First-principles data

| formula | space group | case | method | remark | result |
|---|---|---|---|---|---|
| LiCoOSe | R3m, #160 | 6 GPa | DFT (PBEsol) | doubtful | hole mass (harmonic mean over directions) 3.021 m_e |
| half-Heusler YNiSb | - | - | DFT (PBEsol) | doubtful: the gap is so narrow that the bands may be inverted | hole mass (harmonic mean over directions) 0.257 m_e |
| GeSi5C6 | P3m1, #156 | - | DFT-LDA | - | hole mass (harmonic mean over directions) 0.609 m_e |
| Pb9TiO11 | P4, #75 | biaxial ε_∥ = -2.25%, (001) plane | PBE+D3(BJ) | - | hole mass (harmonic mean over directions) 1.767 m_e; mean in-plane stress, positive in tension -2.252 GPa |
| YGaAl2N4 | Pm | on the lattice of InGaAl2N4 | DFT (r2SCAN) | - | hole mass (harmonic mean over directions) 2.431 m_e |
| Lu2F3Cl3 | P-6m2, #187 | - | BLYP | doubtful | hole mass (harmonic mean over directions) 0.994 m_e |
| In2AlN3 | P-3m1 | at 8 GPa | DFT (PBEsol) | doubtful | hole mass (harmonic mean over directions) 0.669 m_e |
| NaSbBr4 | - | isolated sheet, at the lattice parameters of AgSbBr4 | PW91 | doubtful | hole mass (harmonic mean over directions) 2.032 m_e |
| SnSi5C6 | C2, #5 | biaxial ε_∥ = +2.4%, (100) plane | DFT (PBEsol) | - | hole mass (harmonic mean over directions) 0.506 m_e; energy relative to the unstrained cell 19.27 meV/atom; mean in-plane stress, positive in tension 11.20 GPa |
| ordered AgGa0.5Al0.5O2 | Pc, #7 | - | DFT (PBEsol) | - | hole mass (harmonic mean over directions) 3.323 m_e |
| ordered Sn0.5Ge0.5N | Ima2, #46 | biaxial ε_∥ = +1%, (001) plane | PBE+D3 | - | hole mass (harmonic mean over directions) 0.639 m_e |
| InGaAl2S5O | P1 | +1.5% biaxial strain in the (001) plane | DFT (PBEsol) | doubtful | hole mass (harmonic mean over directions) 1.025 m_e |
| ScBiGa2O6 | R3, #146 | - | DFT (PBE) | - | hole mass (harmonic mean over directions) 2.362 m_e; shear modulus (Hill average) 58.77 GPa; Young's modulus (Hill average) 153.8 GPa; elastic constant C11 258.0 GPa; elastic constant C12 130.4 GPa |
| SiO2 | Ima2, #46 | biaxial ε_∥ = +1.5%, (100) plane | DFT (r2SCAN) | doubtful | hole mass (harmonic mean over directions) 3.955 m_e |
| ordered Cd0.5Zn0.5S0.5Se0.5 | Pmm2, #25 | - | DFT (PBE) | - | hole mass (harmonic mean over directions) 0.244 m_e |
| alpha-MgSO4 | - | biaxial ε_∥ = -1%, (001) plane | LAK | doubtful | hole mass (harmonic mean over directions) 2.046 m_e |
| W2MoS6 | - | isolated sheet, -1% in-plane biaxial strain | GFN1-xTB (tight binding) | - | hole mass (harmonic mean over directions) 0.786 m_e; energy relative to the unstrained cell 2.444 meV/atom; mean in-plane stress, positive in tension -1.335 N/m |
| ordered Mg0.75Zn0.25S | C2/m, #12 | biaxial ε_∥ = -1.2%, (010) plane | DFT-LDA | doubtful | hole mass (harmonic mean over directions) 0.680 m_e |
| AgH2AlCO5 | Imma, #74 | - | PBE+D3(BJ) | doubtful | hole mass (harmonic mean over directions) 2.051 m_e |
| ordered LiTa0.5Nb0.5O3 | R-3, #148 | uniaxial [1-100] strain of +2.4% | DFT (PBE) | doubtful | hole mass (harmonic mean over directions) 1.924 m_e |
| ordered In0.25Ga0.75S | P3m1, #156 | biaxial ε_∥ = +1%, (0001) plane | rev-vdW-DF2 | - | hole mass (harmonic mean over directions) 0.325 m_e; energy relative to the unstrained cell 1.433 meV/atom; mean in-plane stress, positive in tension 1.128 GPa |
| Cs2TiCl6 | Fm-3m, #225 | 1.5 GPa | DFT (PBEsol) | doubtful | hole mass (harmonic mean over directions) 1.600 m_e |
| GeSi6C7 | R3m, #160 | at the lattice parameters of SnSi6C7 | GFN1-xTB (tight binding) | - | hole mass (harmonic mean over directions) 0.899 m_e |
| InB5N6 | P-62m, #189 | 6 GPa | r²SCAN+D3(BJ) | doubtful | hole mass (harmonic mean over directions) 0.724 m_e |
| ordered MgS0.5Se0.5 | R-3m, #166 | - | DFT (PBEsol) | - | hole mass (harmonic mean over directions) 0.399 m_e |
| ordered Ga0.75Al0.25P0.25As0.75 | R3m, #160 | biaxial ε_∥ = +1%, (0001) plane | PBE+D4 | - | hole mass (harmonic mean over directions) 0.140 m_e |
| LuGa2AlO6 | Cm, #8 | - | DFT (PBEsol) | doubtful | hole mass (harmonic mean over directions) 2.734 m_e |
| ordered Ge0.5Si0.5O2 | C222_1, #20 | - | DFT (PBE) | doubtful | hole mass (harmonic mean over directions) 5.284 m_e |
| NaBiTi2O6 | P4mm, #99 | - | DFT-LDA | - | hole mass (harmonic mean over directions) 0.536 m_e |
| beta-Si3N4 | - | - | DFT (r2SCAN) | - | hole mass (harmonic mean over directions) 1.013 m_e |
| KSrHfBiO6 | F-43m | - | DFT-LDA | doubtful | hole mass (harmonic mean over directions) 1.345 m_e |
| Ta2O5 | Pmm2, #25 | uniaxial [100] strain of -1% | DFT (PBEsol) | - | hole mass (harmonic mean over directions) 1.839 m_e |